DFT results

| Crystal | Symmetry | Functional | Remark | Formation energy from the elements [eV per atom] |
|---|---|---|---|---|
| Cd3 S1 Se2 | P3m1 | r2SCAN | doubtful: it includes the strain energy of another functional's geometry | -0.8 |